Computed values

HISS gives xenon [Fm-3m] a calculated smallest direct gap of 7.858 eV and a hole mass (harmonic mean over directions) of 1.979 m_e. In experiments on Xe (solid, Fm-3m), the band gap is 9.3 eV (55 K).
HSE06 predicts that CoPSe [P21/c] (at 6 GPa) has a calculated smallest direct gap of 1.581 eV.
r2SCAN gives the titanium tin nitride Ti2SnN [P63/mmc] (+2% biaxial strain in the (0001) plane) a lattice constant a of 3.221 Å, a lattice constant c of 13.26 Å, a density of 6.369 g/cm³, a mean distance to the nearest neighbour of 2.330 Å, a shortest distance from N to its first shell of neighbours of 2.123 Å and a longest distance from N to its first shell of neighbours of 2.123 Å.
r2SCAN predicts that the lead iron bismuth oxide Pb2FeBiO6 [Fm-3m] has a volume of 14 Å³ per atom.
HISS gives intermetallic NpSn3 [Pm-3m] (+4.5% biaxial strain in the (001) plane) a calculated band gap of 0.0 eV. Measurements on unstrained NpSn3 (Pm-3m) find a band gap of 0 eV (a metal, no gap).
HSE06 predicts that the calcium bismuth titanium oxide CaBi2TiO6 [R3] (at 8 GPa) has a calculated band gap of 4.0 eV.
PBEsol gives body-centered cubic silver (at 10 GPa) a density of states within about 0.2 eV of the Fermi level of 0.264 states/eV per atom and a mean Fermi velocity of 14.14 10⁵ m/s.
HSE06 predicts that the silver cadmium aluminum selenide AgCd2AlSe4 [I-42m] has a bulk modulus of 53 GPa.
r2SCAN+rVV10 predicts that intermetallic HfAlIr2 [Fm-3m] has a volume of 16 Å³ per atom.
HSE06 predicts that the titanium tin oxide TiSn2O6 [P-31m] (P-31m order with 67% unlike pairs) has a calculated band gap of 3.9 eV.
LDA gives In4Al2Sb3As3 [P-4m2] (-1.2% biaxial strain in the (001) plane) a calculated band gap of 0.0 eV.
r2SCAN predicts that Hf2MnCo3 [R-3m] (-1% biaxial strain in the (0001) plane) has a magnetic moment of 0.9 μB per atom.